DFT results

[r²SCAN0] Hf7O16Zr [P1, No. 1]: heat of formation = -3.87 eV/atom
[r²SCAN+rVV10] AuIn5Se8 [Cmm2], no spin: heat of formation = -0.59 eV/atom
[r²SCAN+rVV10] Ca3MoO6 [R-3]: heat of formation = -2.98 eV/atom
[r2SCAN] BaIrZn3 [I4mm, No. 107]: heat of formation = -0.22 eV/atom
[r2SCAN] NbO72W5Y36 [P-1, No. 2]: heat of formation = -3.62 eV/atom
[r²SCAN+D3] Te5Ti [Cmcm, No. 63]: heat of formation = -0.40 eV/atom
[optB86b-vdW] Br3La4Te2 [P-3m1, No. 164]: heat of formation = -1.61 eV/atom
[r2SCAN] K4MgCl6 [R-3c]: heat of formation = -2.24 eV/atom
[r2SCAN] Cu2O4SiZn [Pmn2_1, No. 31], spin-unpolarized: heat of formation = -1.60 eV/atom
[r2SCAN] CoIr3 [I4/mmm, No. 139]: heat of formation = 0.00 eV/atom
[HSE06] La24MgO48Ti7 [Cm, No. 8]: heat of formation = -3.41 eV/atom
[r2SCAN] Y2NiRuO6 [P21/c]: heat of formation = -2.55 eV/atom
[HSE06] Ca2MoO5 [P1, No. 1]: heat of formation = -2.59 eV/atom
[r2SCAN] LiO3V [R-3, No. 148]: heat of formation = -2.52 eV/atom
[r2SCAN] Sr2CuInO3S [P4/nmm]: heat of formation = -2.05 eV/atom
[r²SCAN+rVV10] CaMgSb [P4/nmm, No. 129]: heat of formation = -0.72 eV/atom
[r²SCAN+rVV10] Ir8Tc [I4/mmm, No. 139]: heat of formation = -0.10 eV/atom
[r2SCAN] Nd2CuSn6 [Cmmm]: heat of formation = -0.47 eV/atom
[HSE06] BeCd3Te4 [I-42m, No. 121]: heat of formation = -0.55 eV/atom
[r2SCAN] MnO40S8Ti7 [P1, No. 1]: heat of formation = -2.14 eV/atom
[r²SCAN+rVV10] thenardite-type Cd2O4Si: heat of formation = -2.12 eV/atom
[r2SCAN] Ag3BiHf20Sn12 [P-31m, No. 162]: heat of formation = -0.38 eV/atom
[r2SCAN] HgSb2O6 [P-31m]: heat of formation = -1.27 eV/atom
[PBEsol] Ga2Mn [P4/mmm, No. 123]: heat of formation = -0.16 eV/atom